Computed values

* ZrMnGa5 (P4/mmm, tetragonal), Na_{Zr}, 1/4 substitution: PBEsol DOS within ~0.4 eV of E_F 0.516 states/eV per atom, spin polarization near the Fermi level -35.79 %, total spin moment per cell 6.072 μB, highest spin moment of any atom 1.622 μB
* Au3Sn2 (Fdd2), (010) surface, 10.4 Å film: r²SCAN nearest-neighbor distance averaged over all atoms 2.784 Å, extent of the slab's atomic coordinates along the surface normal 8.292 Å, closest atom–atom distance 2.766 Å
* CrAsTe (P213): LDA magnetic moment 1.0 μB per atom
* hexagonal ZrO (P-62m), (10-11) surface, 7.8 Å film: MACE-MPA-0 (machine-learned potential) surface energy 0.9 J/m^2
* MgScPd4Sn2 (R-3m), neutral Sn vacancy, 32-atom cell: r²SCAN average displacement of first-nearest-neighbor atoms away from the defect site -0.002 Å, maximum displacement of a host atom from its unrelaxed position 0.059 Å
* PtNiAl2 (Fm-3m, cubic): r²SCAN DOS within ~0.2 eV of E_F 0.376 states/eV per atom, mean Fermi speed 8.217 10⁵ m/s
* Ni8P (I4/mmm), Pt substituting for Ni (next to 11 Ni and 1 P), 1 in 24: r²SCAN unit-cell edge length a 7.353 Å, lattice parameter c 3.544 Å, ⟨d⟩ from the doped site to its 12 NNs 2.531 Å, relative change in volume per atom 2.238 %
* Y2Pt2Sn (P4/mbm, tetragonal), (1 0 0) surface, 11.4 Å slab: HISS+SOC computed VBM–CBM gap 0.0 eV